Computed values

hydroxylated m-HfO2(-111) slab with 2.3 singly coordinated and 2.3 bridge-bonded OH groups per nm² of surface, surface Hf atom (bonded to 6 O, and to F of the adsorbate; 1.7 Å below the adsorbate-free surface's top heavy atom; Hf-O 1.96 to 2.56 Å, Hf-adsorbate F 2.33 Å) beside reacted NF3 (split into FN (on O) and 2 × F (on Hf)), coverage 0.76 per nm² by r2SCAN ΔSCF on r2SCAN+rVV10 geometries (remark: its lab check passed, but had no case like this; its calibration, in a metal, may not carry over; other products may be lower; less sure for a transition metal in a compound) → Hf 4f7/2 core-level binding energy (CLBE, from the surface's pre-adsorption vacuum level, aligned to one measured peak) 21.85 eV